Computed values

Within rev-vdW-DF2, the reaction Al(CH3)2Cl* → Al(CH3)2* + Cl* on Al-terminated γ-TiAl(110) precovered with 7.3 Br per nm² (lateral cell area: 1.37 nm²) (remark: this method missed its lab check on clean surfaces' barriers; the surface itself rearranges; the layer has a lower arrangement that the search missed; may include a further rebuilding of the surface) is found to have an E$_a$ from the adsorbed reactant of 0.55 eV.
Within optB88-vdW//rev-vdW-DF2, HCOOH* dissociation to COOH* and H* on the Rh(211) surface at a Cp precoverage of 1.7 nm⁻² (lateral cell area: 1.78 nm²) (remark: the same calculation in rev-vdW-DF2 missed its lab check on clean surfaces' barriers; the barrier may be too high, as the path starts above the reactants' lowest state; the layer rearranges into a higher form than its reference, and a lower one may exist; the search may have missed a lower arrangement of the layer; the saddle is mainly another motion than the bond's breaking; the clean surface's cell may differ in width) is found to have a transition-state destabilization relative to the clean surface, both energies referenced to the gas (positive = less stable) of 0.28 eV.